[DFT (r2SCAN)] melilite-type Be₂Y₂GeO₇: vibrational Helmholtz free energy at 50 K = 84 meV/atom, vibrational Helmholtz free energy at 100 K = 83 meV/atom, vibrational Helmholtz free energy at 200 K = 76 meV/atom, vibrational Helmholtz free energy at 298 K = 64 meV/atom, vibrational Helmholtz free energy at 600 K = -8 meV/atom, vibrational Helmholtz free energy at 1000 K = -156 meV/atom
[DFT (r2SCAN)] AlScLa₂S₆ (#14): vibrational Helmholtz free energy at 50 K = 38 meV/atom, vibrational Helmholtz free energy at 100 K = 35 meV/atom, vibrational Helmholtz free energy at 200 K = 19 meV/atom, vibrational Helmholtz free energy at 298 K = -7 meV/atom, vibrational Helmholtz free energy at 600 K = -128 meV/atom, vibrational Helmholtz free energy at 1000 K = -347 meV/atom